Calculated properties

- amorphous InGaZnO4, O atom (bonded to 2 In and 1 Zn; 3.97 Å from the defect) at interstitial H (charge -1; as a hydroxyl; nearest metals Ga at 2.6 Å, Zn at 2.6 Å, Zn at 2.8 Å, In at 2.9 Å and In at 3.1 Å): r2SCAN (remark: not checked against measurements; a learned potential made the glass; metals trap two of the electrons, and in HSE06 such forms are almost never as stable as charge +1; without the cell's charged background, about 0.2 eV higher per unit of positive charge; with the core hole its sign may differ) initial-state contribution to the O 1s binding energy shift from the average over O atoms in the defect-free film -1.05 eV, O 1s binding energy shift in the initial-state approximation, relative to the same atom without the defect 0.01 eV